Computed values

r2SCAN gives NbHfSc2O (No. 123) a unscreened plasma energy of free electrons of 3.91 eV, a least unscreened plasma energy over polarisations of 3.46 eV, a lowest plasmon of 9.03 eV, a plasmonic quality −ε1/ε2 at 633 nm of 0.09, a sunlight absorbed by an opaque piece of 41 % and a daylight through a 10 nm film of 24 %. r2SCAN predicts that BaScPd2Ga2 (P-3m1) has a volume of 22 Å³/atom. r2SCAN gives Cu2TeSeS2 (Cmc21) a hole mass (along c) of 0.57 m_e, a hole mass (along b) of 0.99 m_e and a hole mass (along a) of 1.8 m_e. r2SCAN gives Pt3Ni4V2 (No. 12) a mean Bader basin volume (V) of 9.0 Å³, a mean Bader basin volume (Ni) of 11.0 Å³ and a mean Bader basin volume (Pt) of 17.1 Å³. r2SCAN predicts that V2CrNa3Se6 (No. 12) has a magnetisation of 0.33 T. r²SCAN+U gives AcMoB2O6 (No. 148) a mean spins with what they induce (Mo) of 3 μB. r2SCAN predicts that HfTiGaC (P-3m1) has an elastic constant (C11) of 316 GPa, an elastic constant (C12) of 71.9 GPa, an elastic constant (C13) of 71.6 GPa, an elastic constant (C33) of 273 GPa, an elastic constant (C44) of 105 GPa and an elastic constant (C14) of -7.0 GPa. HSE06 gives ScBaIO6 (No. 149) a calculated least direct gap of 4.37 eV, a calculated band gap with spin-orbit coupling of 4.37 eV and a calculated least direct gap with spin-orbit coupling of 4.37 eV. r²SCAN+U gives dichromium pentoxide (No. 19) an energy above hull of 60 meV/atom and a density of 3.17 g/cm³. r2SCAN predicts that ScRhPdZn (F-43m) has a wavelength (dip in reflectance) of 390 nm and a reflectance (dip in reflectance) of 37 %. r2SCAN predicts that Be2LiKF6 (No. 15) has a field gradient Vzz (K) of 1.59 ×10²¹ V/m², a field gradient's asymmetry (K) of 0.05, a quadrupole coupling size (K) of 2.32 MHz, a highest NQR line (K) of 1.16 MHz, a field gradient Vzz (Li) of -0.076 ×10²¹ V/m² and a field gradient's asymmetry (Li) of 0.54. r2SCAN predicts that SnRhTi2 (No. 123) has a colour CIELAB (L*) of 78, a colour CIELAB (a*) of 0.00, a colour CIELAB (b*) of 9 and a colour CIELAB (C*) of 9.